First-principles data

Within LAK on r²SCAN geometries, an O atom (bonded to 2 In and 2 Zn; 3.59 Å from the defect) at interstitial H (charge -1; as H on metal; nearest metals Zn at 1.8 Å, In at 1.9 Å, Zn at 2.8 Å, Ga at 3.0 Å and Zn at 3.2 Å) in amorphous In-Ga-Zn oxide (In:Ga:Zn = 1:2:1) (remark: such values missed their lab check; a learned potential made the glass; usually not the lowest form at this charge; includes a lasting rearrangement of the glass) is found to have a nuclear quadrupole coupling constant C_Q of ¹⁷O of -1.69 MHz. Within HSE06 on r²SCAN geometries, an O atom (bonded to 2 In and 2 Ga; 3.22 Å from the defect) at interstitial H (charge -1; as H on metal; nearest metals Ga at 1.6 Å, In at 2.5 Å, In at 2.8 Å, In at 3.1 Å and Ga at 3.2 Å) in InGaZnO₄ in the amorphous phase (remark: such values missed their lab check; a learned potential made the glass; usually not the lowest form at this charge) is found to have a nuclear quadrupole coupling constant C_Q of ¹⁷O of 3.87 MHz. Within r2SCAN, an O atom (bonded to 3 Ga; 3.22 Å from the defect) at an O vacancy holding one H (charge -1; as H on metal; the missing O was bonded to 3 Ga; nearest metals Ga at 1.6 Å, Ga at 1.9 Å, Ga at 2.4 Å, Ga at 3.2 Å and Ga at 3.5 Å) in amorphous Ga2O3 (remark: such values missed their lab check; a learned potential made the glass; metals trap two of the electrons, and in HSE06 such forms are almost never as stable as charge +1) is found to have a nuclear quadrupole coupling constant C_Q of ¹⁷O of 3.14 MHz and a quadrupole asymmetry parameter η of 0.09. An O atom (bonded to 1 In, 1 Ga and 1 Zn at 1.87 to 2.21 Å) in amorphous indium gallium zinc oxide with an atomic ratio of In:Ga:Zn = 1:4:1 (defect-free, quenched sample 1) was studied in HSE06 on r²SCAN geometries (remark: such values missed their lab check; a learned potential made the glass), where its nuclear quadrupole coupling constant C_Q of ¹⁷O equals 4.75 MHz.